Calculated properties

* orthorhombic MgPb2SSe2 (100) in Imm2, 4.1 Å thick film: HSE06 hybrid DFT ionization energy 5.26 eV
* tetragonal Rh4Ni5 (100) in I4/mmm, 15.5 Å thick film: HSE06 hybrid DFT (remark: doubtful: it includes the strain energy of another functional's geometry) γ_surf 1.78 J/m2
* HgZnSe2 in I-42d: WC bulk modulus 57 GPa
* RbY2TlS4 in P-6m2: r2SCAN meta-GGA atomic volume 26.8 A^3/atom